Simulation summary

compound  space group  method  result
Ag₂O₄Re  P3m1, no. 156  DFT (PBEsol)  density 6.01 g/cc
Bi₂K₂Pd  Cmmm, no. 65  r2SCAN meta-GGA  density 5.98 g/cc; E_hull (compound itself excluded from the hull) 104 meV per atom; cohesive energy 2.44 eV/atom; DOS at E_F 0.48 per eV per atom
GaNaTe₂  I4/mcm, no. 140  r2SCAN meta-GGA  density 4.96 g/cc; E_hull (compound itself excluded from the hull) 8 meV per atom; cohesive energy 2.83 eV/atom
Cl₄P₂  P1̄, no. 2  r2SCAN+D4  density 2.02 g/cc; E_hull (compound itself excluded from the hull) 44 meV per atom
Al₈Ce₂Mn₉  R3̄m, no. 166  r2SCAN meta-GGA  density 5.21 g/cc; E_hull (compound itself excluded from the hull) 21 meV per atom; cohesive energy 3.75 eV/atom; DOS at E_F 0.60 per eV per atom
C₂CrMgO₁₀Sr₄  C2, no. 5  r2SCAN+U+rVV10  density 4.44 g/cc; E_hull (compound itself excluded from the hull) 70 meV per atom
SrGaSn  P63/mmc  r2SCAN+rVV10  density 5.47 g/cc; E_hull (compound itself excluded from the hull) -23 meV per atom; cohesive energy 3.47 eV/atom; DOS at E_F 0.16 per eV per atom
S₃SbTl₃  R3m, no. 160  DFT (PBE)  density 6.55 g/cc; E_hull (compound itself excluded from the hull) 49 meV per atom; cohesive energy 2.86 eV/atom
LaZr6S8  R-3  DFT (PBE)  density 4.61 g/cc; E_hull (compound itself excluded from the hull) 324 meV per atom; cohesive energy 5.82 eV/atom; DOS at E_F 1.05 per eV per atom
AuCl₂Li  R3̄m, no. 166  r2SCAN+rVV10  density 5.54 g/cc; E_hull (compound itself excluded from the hull) 39 meV per atom; cohesive energy 3.21 eV/atom
Bi₂C₄₂O₃  P3, no. 143  r2SCAN+rVV10  density 3.14 g/cc; E_hull (compound itself excluded from the hull) 67 meV per atom; cohesive energy 7.27 eV/atom
Li3Fe2O5  P-1  r2SCAN+U  density 4.01 g/cc
Li₂Pt  Fm3̄m, no. 225  DFT (PBE)  density 6.60 g/cc; E_hull (compound itself excluded from the hull) 312 meV per atom; cohesive energy 3.15 eV/atom
K2AgCuF6  P4/mmm  r2SCAN meta-GGA  density 4.12 g/cc; E_hull (compound itself excluded from the hull) 14 meV per atom; cohesive energy 3.60 eV/atom; DOS at E_F 0.11 per eV per atom
O₇PbS₂  C2/c, no. 15  DFT (PBE)  density 3.60 g/cc; E_hull (compound itself excluded from the hull) 1 meV per atom; cohesive energy 4.39 eV/atom
Ba₂CeMoO₆  Fm3̄m, no. 225  r2SCAN meta-GGA  density 6.54 g/cc; E_hull (compound itself excluded from the hull) 15 meV per atom; cohesive energy 6.09 eV/atom